formula, space group, system, method, result
cristobalite-type GeO2, P41212, "neutral V(Ge) defect, 24-atom supercell", optB86b-vdW, net spin moment of the cell 4 μB; largest spin moment on one atom 0.797 μB
Hf3MnRu2, P4/mmm, -, vdW-DF2, net magnetic moment 0.00 μB per atom
AgCl6CoRb2, Fm-3m, -, HSE06 hybrid DFT, theoretical widest gap near the Fermi level 2.174 eV; theoretical gap between filled and empty levels 2.174 eV
(110)-oriented AlGa4Ni5 surface, P4/mmm, 6.1 Å thick, HSE06 hybrid DFT, theoretical band gap 0.00 eV